Simulation summary

[PW91] InAl₃Sb₄ in #25: calculated direct gap Eg,dir = 0.688 eV